First-principles data

Within r2SCAN+rVV10, Zn3AsTe2 (11-20) (space group P6_3mc, hexagonal) is found to have a vacuum work function of 4.81 eV. Ni2PdGa3 (010) (space group Cmmm, orthorhombic) (spin-unpolarized) was studied in r²SCAN, where its vacuum work function equals 4.19 eV. Within r2SCAN+rVV10, Na3Bi4Te8 (0001) (space group P-3m1, trigonal) is found to have a vacuum work function of 5.77 eV. Ir6BeGa4Al (10-2) (space group P2_1, monoclinic) was studied in r²SCAN, where its vacuum work function equals 4.91 eV. Within r²SCAN, the (001) surface of Ru2AlGeSi (space group P4/mmm) is found to have a vacuum work function of 4.59 eV. YRh2 (11-22) (space group P6_3/mmc, hexagonal) was studied in r²SCAN, where its vacuum work function equals 3.69 eV. Zr2TaC2 (10-1) (space group C2/c, monoclinic) was studied in r²SCAN, where its vacuum work function equals 3.51 eV. Within r²SCAN, the (0001) surface of ReOs3Ir3 (space group P63/m) is found to have a vacuum work function of 5.45 eV. AlZr4N3 (10-10) (space group P6_3/mmc, hexagonal) was studied in r²SCAN, where its vacuum work function equals 3.08 eV. Within r²SCAN, WSi (110) (space group P2_13, cubic) is found to have a vacuum work function of 4.87 eV. Ti2Pd5 (010) (space group C2/c, monoclinic) was studied in r²SCAN, where its vacuum work function equals 4.50 eV. HfW2B4 (110) (space group Immm, orthorhombic) was studied in r²SCAN, where its vacuum work function equals 4.23 eV. Within r²SCAN, Zr6C2N (131) (space group C2/m, monoclinic) is found to have a vacuum work function of 3.57 eV. Within r²SCAN, Hf3Ru2Pb2 (001) (space group I4/mmm, tetragonal) is found to have a vacuum work function of 4.68 eV. The (001) surface of TiNb2Co2NiSi3 (space group Pnma) (no spin) was studied in r²SCAN, where its vacuum work function equals 4.45 eV. Within r²SCAN, C14 MoBe2 (11-22) is found to have a vacuum work function of 4.45 eV. RhSn (0001) (space group P6/mmm, hexagonal) was studied in r²SCAN, where its vacuum work function equals 4.49 eV. Within r²SCAN, Pd2TiIn (331) (space group Fm-3m, cubic) is found to have a vacuum work function of 4.04 eV. Within r²SCAN, YPt5Si (113) (space group P4/mmm, tetragonal) is found to have a vacuum work function of 4.90 eV. Within GGA-PBEsol, LiRhAl2 (110) (space group Cmme, orthorhombic) is found to have a vacuum work function of 3.56 eV. Within r²SCAN, the (10-10) surface of KGd2H2S2 (space group P63/mmc) is found to have a vacuum work function of 2.43 eV. The (110) surface of Ir3Si4 (space group Pnma) was studied in r²SCAN, where its vacuum work function equals 4.89 eV. Within r²SCAN, LaCo3Pt2 (10-10) (space group P6/mmm, hexagonal) is found to have a vacuum work function of 2.52 eV. The (010) surface of Y3Ni4 (space group Cmcm) was studied in r²SCAN, where its vacuum work function equals 2.53 eV.